Calculations on the band of the O-H stretch of weakly hydrogen-bonded OH bonded to Ga (one mode per cell) at the reacting site after the step O-ZrCl3* + H2O → O-ZrCl2(OH)* + HCl (earlier: ZrCl4 binds at O-H and loses Cl as HCl) on amorphous InGaZnO4 surface model (OH coverage = 6.9 nm⁻²) (cell area 1.2 nm²) with rev-vdW-DF2 (remark: such values missed their lab check in r2SCAN+rVV10; one small patch, and a learned potential made the glass; other bonds also changed, which the equation doesn't show; the product may have lower forms) yield a harmonic frequency of 3595 cm^-1.

With HSE06 ΔSCF on r2SCAN+rVV10 geometries, we obtain for a Si atom (bonded to 2 H and N, and to 2 O of the surface) of intact adsorbed SiH3(NEt2) on hydroxyl-covered monoclinic HfO2(-111) with OH densities of 2.3 nm⁻² (terminal) and 2.3 nm⁻² (bridging) (surface coverage 0.76 nm⁻²) (remark: not checked against measurements) a core-level Si 2p3/2 binding-energy shift (relative to Si bonded to 3 H and N in gaseous SiH3(NEt2)) of -0.26 eV.

Calculations on an isolated slab with 6 metal-atom layers built from bulk P21/c Hf0.5Zr0.5O2 in the (001) orientation (alternate Hf and Zr planes, 2×1 cell, no passivation, 2 Sm for Hf and 1 V_O per 53 Å² of cell area, dopants in the innermost layers) with r2SCAN on r2SCAN+rVV10 geometries (remark: not checked against measurements; includes a rearrangement of a face) yield a solution energy of Sm taking up bixbyite Sm2O3 and giving off monoclinic HfO2 of 0.488 eV per Sm.

With PBEsol ΔSCF on r2SCAN+rVV10 geometries, we obtain for a C atom (in CH3; bonded to 3 H, and to Si of the surface; one of 2 alike) of reacted GaMe3 (split into CH3Ga (on N) and 2 × CH3 (on Si)) on bare (10-10) face of beta-Si3N4 (surface coverage 0.76 nm⁻²) (remark: its lab check passed, but had no case like this; other products may be lower) a C 1s binding energy (referenced to the vacuum level of the adsorbate-free surface, calibrated to one measured line) of 290.27 eV.

With DFT-r2SCAN, we obtain for an O atom (bonded to 2 Ga and 1 Zn at 1.79 to 1.94 Å) in amorphous Ga-Zn oxide (Ga:Zn = 1:1) (defect-free, quenched sample 4) (remark: such values missed their lab check; a learned potential made the glass) a ¹⁷O QCC (C_Q) of 5.46 MHz and an asymmetry ηQ of the quadrupole coupling tensor of 0.56.

Calculations on the (001) face of fluorinated anatase TiO2 with terminal F at 4.7 nm⁻² and a HF coverage of 4.7 nm⁻² (1.28 nm² surface cell) with r2SCAN+rVV10 (remark: a rebuilt layer, which a real surface needn't reach; from a provisional projection) yield a ⟨ICOHP⟩ of H–O bonds, added H bound to 1 O of -8.51 eV and an average H–O ICOBI of added H atoms coordinated to 1 O of 0.65.

With r2SCAN+rVV10, we obtain for the etch step (*C)2SiF2 + HF(g) + H2O(g) → (*C)SiF3 + *CH + H2O(g) (HF breaking the Si-C back bond, with H2O as the proton's relay; once the site has reacted with 1 HF) on (0001) face of 4H-SiC with one hydrogen atom bonded to every surface silicon atom (0.98 nm² surface cell) (remark: on the hexagonally stacked one of this polytype's two terraces; other bonds change too) an E_HOMO of the reacted slab (E_vac = 0, any gas product removed) of -6.45 eV, a slab LUMO energy vs. vacuum after reaction, with any gas-phase product removed of -3.62 eV and a change in outward dipole moment per cell after the reaction step and removal of any gaseous product, relative to the surface before the step of -0.04 e Å.

Calculations on an O atom (neighbours In at 2.10 Å (which has 5 O), In at 2.15 Å (5 O), In at 2.21 Å (5 O), In at 2.52 Å (6 O); 2.56 Å from the defect) at an O vacancy (charge 0; the missing O was bonded to 3 In; nearest metals In at 1.5 Å, In at 2.1 Å, In at 2.5 Å, Zn at 2.8 Å and Zn at 3.3 Å) in amorphous 4:2:3 indium-gallium-zinc oxide (1 eV line broadening, absolute energy scale set by the measured peak of ZnO) with LAK with a full core hole on r2SCAN geometries (remark: such values missed their lab check; a learned potential made the glass) yield an E_onset (O K-edge, σ = 0.25 Mb) of 530.66 eV, a centroid energy of the O K-edge absorption spectrum between 528 and 548 eV of 538.44 eV, an energy position of peak 1 of 4 in the O K-edge X-ray absorption near-edge structure of 533.2 eV, a photon energy of O K-edge absorption peak 2 of 4 of 535.0 eV, an E_peak (O K-edge absorption, peak 3 of 4) of 540.3 eV and an O K-edge XANES peak energy (peak 4 of 4) of 545.9 eV.

With rev-vdW-DF2, we obtain for the reaction Al(acac)(CH3)2* → Al(acac)(CH3)* + CH3* on Al/Cu-terminated θ-CuAl2(101) (acac: acetylacetonate) (remark: this method puts whole depositions too far uphill) an energy change of the surface reaction, each species adsorbed on its own of -0.46 eV.

Calculations on interstitial F in bixbyite In2O3 (Ia-3) (net spin 1 μB at charge 0 and 0 μB at charge -1) with DD-r2SCAN yield a mass-weighted displacement ΔQ between charge states 0 and -1 of 5.60 amu^½ Å and a largest atomic displacement between the 0 and -1 charge states of 0.67 Å.

Calculations on the transition-state structure for N diffusing into the Cu(100) slab (5.1 N nm⁻² adsorbed layer with 3 atoms per cell, most weakly bound atom, between its lowest-energy site at depth 0 to 2.15 Å and that at depth 2.15 to 4.3 Å, other atoms of the layer left on the surface) with rev-vdW-DF2 yield a lower frequency of the two N modes orthogonal to the reaction coordinate in a rigid host of 500 cm^-1 and a ν⊥(N) (higher of two modes perpendicular to the path, fixed host) of 541 cm^-1.

With harmonic transition-state theory on optB88-vdW//rev-vdW-DF2, we obtain for (CH3)2NNH2* → CH3N(CH2)NH2* + H* on Mo(110) already carrying 5.3 × 10¹⁴ I adatoms/cm² (surface cell area 1.12 nm²) (remark: the same calculation in rev-vdW-DF2 missed its lab check on clean surfaces' barriers; the barrier may be too high, as the path starts above the reactants' lowest state; any barrier to entering the layer is left out; may be too fast, as any rise to the separated fragments isn't counted) a decadic logarithm of the reactive sticking coefficient at 300 °C in the absence of blocking by the layer of -4.6.

Calculations on a silicon–hydrogen defect pair (Si_Hf–H_i) in zircon-type HfSiO4 (charge 0, spin 1/2, about C1 symmetry, nucleus: Si with 3 O at 1.68 to 1.74 Å, part of the defect and with the most spin) with r2SCAN on HSE06 geometries (remark: this charge is never the stable one) yield a net spin within the atom's Voronoi cell of 0.560 electrons.

With HSE06 on r2SCAN geometries, we obtain for an O atom (bonded to 1 In and 2 Ga; to 2 In and 1 Ga without the defect; 2.40 Å from the defect) at interstitial H (charge -1; as H on metal; nearest metals Zn at 1.7 Å, Ga at 2.0 Å, In at 2.2 Å, In at 2.3 Å and Zn at 2.9 Å) in amorphous 2:3:1 indium-gallium-zinc oxide (remark: such values missed their lab check; a learned potential made the glass; usually not the lowest form at this charge) a ¹⁷O QCC (C_Q) of -4.01 MHz.

Calculations on wurtzite ZnO with Be on 8.33% of the cation sites ((0001) film at +3% biaxial strain, one quasi-random Zn44Be4O48 cell, single domain) with DFT-PBEsol (remark: the same calculation in r2SCAN+rVV10 missed its lab check) yield a d33,f along the film normal of 9.80 pm/V.

With LAK on r2SCAN geometries, we obtain for an O atom (bonded to 3 Ga; 3.81 Å from the defect) at an O vacancy (charge +2; the missing O was bonded to 2 In and 2 Ga; nearest metals Ga at 1.7 Å, Ga at 2.2 Å, In at 2.5 Å, In at 2.9 Å and Ga at 3.1 Å) in amorphous oxide of In and Ga in the atomic ratio 1:5 (remark: such values missed their lab check; a learned potential made the glass; includes a lasting rearrangement of the glass) a ¹⁷O QCC (C_Q) of 4.80 MHz.

Calculations on the aqueous cleavage of the Ge-Si bond of Ge(SiH3)(OH)2-SiH3 (a cluster model of SiGe) by water (2 further explicit waters, in pure water, an alternative to the lowest path found, direct path with no adduct) with ωB97M-V/C-PCM//B3LYP-D4 (remark: this method missed its lab check; ωB97M-V's barriers for Ge and SiGe are far above those from measured etch rates) yield a largest free energy barrier at 25 °C measured from the reactants or any preceding minimum of 172.1 kJ mol⁻¹.

Calculations on Nb at an Cu site in a-Cu50Ta50 (averaged over the different sites) with RPBE on r2SCAN geometries (remark: not checked against measurements; a learned potential made the glass; only 2 sites gave a value) yield a ΔE_sub, reference: bulk Nb, bulk Cu of 0.52 eV.

With BEEF-vdW on rescaled rev-vdW-DF2 geometries, we obtain for N ingress at the Al-terminated (100) face of NiAl (most weakly bound atom of a 10.6 atoms/nm² N adlayer (7 per cell), the rest remaining adsorbed, from its most stable subsurface site within 2.15 Å of the surface to its most stable site at a depth of 2.15–4.3 Å) (remark: not checked against measurements; metastable, as a structure with another adatom moved lies lower; not the effective barrier, as the route passes a lower minimum that would trap the atom) a saddle-point energy relative to the initial site, ZPE not included of 2.99 eV.

Calculations on an O atom (bonded to 4 Zn at 1.87 to 2.06 Å) in amorphous oxide of Ga and Zn in the atomic ratio 1:2 (non-defective cell, melt-quench realization 4) with HSE06 on r2SCAN geometries (remark: such values missed their lab check; a learned potential made the glass) yield a ¹⁷O QCC (C_Q) of -2.82 MHz.

Calculations on gaseous CrBr (name: chromium monobromide) with binary-encounter-Bethe (BEB) theory on G0W0 levels//ωB97X-D3(BJ) (remark: not checked against measurements) yield an electron-impact ionisation rate coefficient for Maxwellian electrons at kT = 2 eV of 6.7e-16 m³/s, an electron-impact ionisation rate coefficient for Maxwellian electrons at kT = 3 eV of 4.2e-15 m³/s, an electron-impact ionisation rate coefficient for Maxwellian electrons at kT = 5 eV of 2.1e-14 m³/s and an electron-impact ionisation rate coefficient for Maxwellian electrons at kT = 10 eV of 8.5e-14 m³/s.

Calculations on the reaction Ti(N(CH3)2)3Cp(NH)* → Ti(HN(CH3)2)(N(CH3)2)2CpN* on N/Ti-terminated TiN(100) with r2SCAN+rVV10//rev-vdW-DF2 (remark: the same calculation in rev-vdW-DF2 missed its lab check; only an estimate, as no saddle converged; further bonds break past the saddle) yield an energy barrier for the surface reaction from the adsorbed initial state of 1.15 eV.

Calculations on a bilayer of H-MoSeTe (Te-Mo-Se from the bottom) on H-MoSeTe (Se-Mo-Te from the bottom) in AbA BcB stacking (anion positions in capital letters, lowest atomic plane first) with rev-vdW-DF2 with spin-orbit coupling (remark: not checked against measurements) yield an absolute K-point VBM position (referenced to the vacuum above) of -5.603 eV, a proportion of the valence-band-edge state localised in layer 1 from the bottom of 2 %, a proportion of the valence-band-edge state localised in layer 2 from the bottom of 98 %, an E_CBM(0.61 Γ→K) − E_vac (top side) of -4.559 eV, a wavefunction weight on layer 1 from the bottom at the conduction band edge Ec of 58 % and a wavefunction weight on layer 2 from the bottom at the conduction band edge Ec of 42 %.

Calculations on the reaction N-H* + Ti(NMe2)4 → N-Ti(NMe2)3* + HNMe2 (first ligand exchange) on NH2-functionalized Si(100)-(2×1) with one NH2/H pair on each dimer, identically oriented throughout the row (1.18 nm² supercell) with transition-state theory on HSE06-D3(BJ)//r2SCAN+rVV10 (remark: r2SCAN+rVV10 missed its lab check on barriers) yield a log_10 k(100 °C) for barrier crossing by the adsorbed reactant (k in s⁻¹) of 6.3, a log_10 k(200 °C) for barrier crossing by the adsorbed reactant (k in s⁻¹) of 7.7, a log_10 k(300 °C) for barrier crossing by the adsorbed reactant (k in s⁻¹) of 8.6 and a log_10 k(400 °C) for barrier crossing by the adsorbed reactant (k in s⁻¹) of 9.3.

With rev-vdW-DF2 on r2SCAN+rVV10 geometries, we obtain for the reaction Na-O + NH3 → Na-NH2 + H-O of one molecule with one Na-O bond in Na2Si2O5 glass (at one 2.27 Å bond chosen for a low-lying TS, where the attacked Na has 4 O neighbors and the leaving O has 1 Si and 3 Na, at 88°, 120° and 139° to the bond) (remark: the same calculation in r2SCAN+rVV10 missed its lab check on reaction energies; a learned potential made the glass; other bonds change too; the search is unsure in glasses with a metal; includes a lasting rearrangement of the glass) an overall reaction energy from the free gas molecule and guest-free glass to the product (negative if downhill) of 0.37 eV.

Calculations on a shorted capacitor of polar (Pca21) Hf0.5Zr0.5O2 (001) between O-ended IrO2(100) electrodes (8 cation planes thick, ordered alloy, rutile IrO2 strained to fit the film, abrupt single-domain model, polarization counted from cubic fluorite, with 1/2 O removed and 1/2 F added for each outermost cation at its top interface, at the bottom electrode) with r2SCAN+rVV10 (remark: this method missed its lab check; an electrode reconstructed; includes any change in the interface's bonding) yield an n-type SBH difference between polarization states (away from minus toward the electrode) of 2.08 eV and an effective screening length of the electrodes of 0.275 Å.

Calculations on the etch step (*O)3Si(OCH3) + HF(g) + H2O(g) → (*O)3SiF + CH3OH(g) + H2O(g) (HF replacing OCH3, with H2O as the proton's relay) on OCH3-terminated α-cristobalite SiO2(101) at 4.9 OCH3 nm⁻² (1.63 nm² surface cell) with transition-state theory on HSE06-D3(BJ)//r2SCAN+rVV10 (remark: r2SCAN+rVV10 missed its lab check on barriers) yield a log10 of the forward rate constant (s⁻¹) at 25 °C, starting from the adsorbed reactant of -6.0, a log10 of the forward rate constant (s⁻¹) at 250 °C, starting from the adsorbed reactant of 1.3 and a log10 of the forward rate constant (s⁻¹) at 600 °C, starting from the adsorbed reactant of 5.1.

Calculations on GaAs (F-43m) with Hf on 1.56% of the Ga sites (3.4×10²⁰ cm⁻³) (periodic array of neutral dopants, at the undoped r2SCAN lattice, no spin-orbit coupling) with DFT-r2SCAN (remark: the same calculation in HSE06 missed its lab check; the sampled k-points may miss some valleys; dopant states pin the Fermi level, so the carrier count is an estimate) yield a height of the Fermi level above the valence band top of 1.313 eV and an increase in the optical gap ΔEg,opt of 0.412 eV.

Calculations on a substitutional arsenic impurity at the zirconium site (AsZr) in baddeleyite (ZrO2) (N↑ − N↓ equivalent to 1 μB at q = -2 and 0 μB at q = -3) with HISS (remark: one charge is never the lowest (negative U); the same atoms are lower as another defect; a lower electronic state was found; the host also self-traps holes; such values missed their lab check) yield a free-to-bound emission linewidth at 0 K (hole capture in charge state -3) of 0.52 eV.

With r2SCAN ΔSCF on HSE06 geometries, we obtain for an added Cl atom (bonded to 2 Zn at 2.22 to 2.33 Å and 1 In at 2.61 Å; 0.7 Å into the amorphous InGaZnO4 from the interface) at an O vacancy with added 2 Cl (charge 0; 1.9 Å into the amorphous InGaZnO4 from the interface) in a stack of amorphous SiO2 on amorphous InGaZnO4 (model 2) (remark: atoms' shifts narrowly missed their lab check; one small model of the interface; includes a wider rearrangement of the stack) a Cl 2p3/2 photoelectron binding energy Eb (from the a-InGaZnO4 valence-band top, scale anchored to one experimental line) of 198.32 eV.

With RPBE, we obtain for a Pd monomer on Mg(0001) (remark: the same calculation in r2SCAN+rVV10 missed its lab check on barriers) a surface migration energy by the hopping mechanism, easiest direction of 0.065 eV.

With DFT-r2SCAN, we obtain for an O atom (bonded to 3 Ga; to 1 In and 3 Ga without the defect; 2.50 Å from the defect) at an O vacancy holding one H (charge -1; as H on metal; the missing O was bonded to 3 Ga; nearest metals Ga at 1.9 Å, Ga at 2.1 Å, Ga at 2.4 Å, Ga at 2.7 Å and Ga at 3.4 Å) in amorphous oxide of In and Ga in the atomic ratio 1:2 (remark: not checked against measurements; a learned potential made the glass; it may ionize in a larger cell; metals trap two of the electrons, and in HSE06 such forms are almost never as stable as charge +1; without the cell's charged background, about 0.2 eV higher per unit of positive charge; with the core hole its sign may differ) an O 1s XPS binding energy shift (initial-state approximation) referenced to the mean of all O sites in the defect-free film of -0.08 eV and an O 1s binding energy shift in the initial-state approximation, relative to the same atom without the defect of 0.27 eV.